{"compound": "Zn₂In₃AlO₈", "space_group": "No. 166", "system": "neutral Al_Zn center, 28-atom host supercell, chemical potentials taken from the elemental phases", "method": "BEEF-vdW", "remark": "doubtful: it includes the strain energy of another functional's geometry", "formation energy [eV]": -1.8}
{"compound": "Bi₄Se₂S", "space_group": "No. 166", "system": "neutral Bi_Se center, 28-atom host supercell, chemical potentials taken from the elemental phases", "method": "r2SCAN", "remark": "doubtful: it includes the strain energy of another functional's geometry", "formation energy [eV]": 1.0}